r2SCAN meta-GGA run on Pd6Cu5Se (space group Immm, #71) finished: field gradient Vzz (Se) = -1.83 ×10²¹ V/m², field gradient's asymmetry (Se) = 0.14
r2SCAN meta-GGA run on YSc2Zn (space group Immm, #71) finished: field gradient Vzz (Zn) = -0.17 ×10²¹ V/m², field gradient's asymmetry (Zn) = 0.06, quadrupole coupling size (Zn) = 0.498 MHz, highest NQR line (Zn) = 0.149 MHz
r2SCAN meta-GGA run on Ni14AlGe (space group P4/mmm, #123) finished: field gradient Vzz (Al) = -0.17 ×10²¹ V/m², field gradient's asymmetry (Al) = 0.00, quadrupole coupling size (Al) = 0.608 MHz, highest NQR line (Al) = 0.182 MHz
r2SCAN meta-GGA run on Hf2TiIn (space group I4/mmm, #139) finished: field gradient Vzz (Hf) = 4.62 ×10²¹ V/m², field gradient's asymmetry (Hf) = 0.14, quadrupole coupling size (Hf) = 376 MHz, highest NQR line (Hf) = 80.5 MHz, field gradient Vzz (Ti) = -7.85 ×10²¹ V/m², field gradient's asymmetry (Ti) = 0.04
r2SCAN meta-GGA run on MoCo2Pt (space group I-4m2, #119) finished: field gradient Vzz (Mo) = 3.08 ×10²¹ V/m², field gradient's asymmetry (Mo) = 0.00, quadrupole coupling size (Mo) = 1.64 MHz, highest NQR line (Mo) = 0.491 MHz
r2SCAN+rVV10 run on TaS5 (space group P21/m) finished: field gradient Vzz (Ta) = 4.14 ×10²¹ V/m², field gradient's asymmetry (Ta) = 0.83, quadrupole coupling size (Ta) = 317 MHz, highest NQR line (Ta) = 63.0 MHz
r2SCAN meta-GGA run on HfSnMoO6 (space group P42nm, #102) finished: field gradient Vzz (Hf) = 17.6 ×10²¹ V/m², field gradient's asymmetry (Hf) = 0.06, quadrupole coupling size (Hf) = 1438 MHz, highest NQR line (Hf) = 308 MHz, field gradient Vzz (Sn) = 5.54 ×10²¹ V/m², field gradient's asymmetry (Sn) = 0.09
r2SCAN+rVV10 run on NaAg2Br2Cl (space group Cmc21, #36) finished: field gradient Vzz (Br) = -10.1 ×10²¹ V/m², field gradient's asymmetry (Br) = 0.29, quadrupole coupling size (Br) = 75.4 MHz, highest NQR line (Br) = 38.2 MHz, field gradient Vzz (Cl) = 4.46 ×10²¹ V/m², field gradient's asymmetry (Cl) = 0.96
r2SCAN+rVV10 run on Pb2CdO2IBr (space group Cm) finished: field gradient Vzz (Br) = -5.82 ×10²¹ V/m², field gradient's asymmetry (Br) = 0.98, quadrupole coupling size (Br) = 43.4 MHz, highest NQR line (Br) = 24.9 MHz
r2SCAN+rVV10 run on Na2BaCaCl6 (space group R3) finished: field gradient Vzz (Ba) = 6.07 ×10²¹ V/m², field gradient's asymmetry (Ba) = 0.00, quadrupole coupling size (Ba) = 34.7 MHz, highest NQR line (Ba) = 17.3 MHz, field gradient Vzz (Ca) = 0.30 ×10²¹ V/m², field gradient's asymmetry (Ca) = 0.00
r2SCAN+rVV10 run on Po3Br (space group P-1, #2) finished: field gradient Vzz (Br) = -6.87 ×10²¹ V/m², field gradient's asymmetry (Br) = 0.34, quadrupole coupling size (Br) = 51.3 MHz, highest NQR line (Br) = 26.1 MHz
r2SCAN meta-GGA run on Na2LiCuF6 (space group P21/c, #14) finished: field gradient Vzz (Na) = -0.55 ×10²¹ V/m², field gradient's asymmetry (Na) = 0.20, quadrupole coupling size (Na) = 1.38 MHz, highest NQR line (Na) = 0.694 MHz, field gradient Vzz (Li) = -0.02 ×10²¹ V/m², field gradient's asymmetry (Li) = 0.58